Calculated properties

Compound	Functional	Remark	Electronic reaction energy [eV]	Reaction free energy with each gas at 1 bar (200 °C) [eV]	Reaction free energy with each gas at 1 bar (300 °C) [eV]	Reaction free energy with each gas at 1 bar (400 °C) [eV]
reaction RhCp(CO)2(g) + 5/2 O3(g) → Rh(s) + 3/4 CpH(g) + CO2(g) + 9/4 CO(g) + 5/2 O2(g) + 1/4 H2O(g)	r²SCAN+rVV10//rev-vdW-DF2	this method missed its lab check, putting depositions too far uphill	-7.86	-10.16	-10.62	-11.07